{"compound": "Ga vacancy near the interface of Al2O3 on GaN(0001)", "system": "6.1 Å into the GaN from interface 1, the Ga face, (0001), of GaN against Al2O3, at a site bonded to 4 N", "method": "HSE06", "remark": "one site in one model; a metastable level; the defect moves or rebonds away from this site; not converged with the cell's size; a broken-symmetry spin state; this method missed its lab check; includes rebonding", "vertical level above valence band of GaN (charge +2 to +1) [eV]": 2.89, "relaxation energy after the vertical transition (charge +2 to +1) [eV]": 1.57, "mass-weighted displacement ΔQ between the charge states (+2/+1) [amu^½ Å]": 12.2}